## orthorhombic ordered Sc0.6In0.2Ga0.2N [No. 44], biaxial ε∥ = -3%, (001) plane
GGA-PBEsol results
mean electron mass: 0.29 m_e

## tetragonal Sb2InSn [No. 123]
r²SCAN results
lattice constant a: 4.314 Å
lattice constant c: 6.127 Å
density: 6.946 g/cm³
mean distance to the nearest neighbour: 3.051 Å
shortest distance from In to its first shell of neighbours: 3.051 Å
longest distance from In to its first shell of neighbours: 3.063 Å

## monoclinic ordered AgInS0.5Te1.5 [No. 5], external pressure of 6 GPa
HSE results
lattice constant a: 13.13 Å
lattice constant b: 6.276 Å
lattice constant c: 6.007 Å
density: 6.455 g/cm³
mean distance to the nearest neighbour: 2.546 Å
shortest distance from Ag to its first shell of neighbours: 2.445 Å

## rhombohedral calcium rhodium fluoride CaRhF6 [No. 166]
r²SCAN results
density: 4.383 g/cm³
mean distance to the nearest neighbour: 1.992 Å
lattice constant a: 7.003 Å
lattice constant c: 6.875 Å
mean distance from the Ca site to its 12 nearest neighbours: 2.623 Å